DFT results

crystal & symmetry & functional & ΔH$_f$ [eV per atom] \\
\hline
SrIn$_2$O$_4$ (strontium indium oxide) & Pnma, no. 62 & r2SCAN meta-GGA & -2.25 \\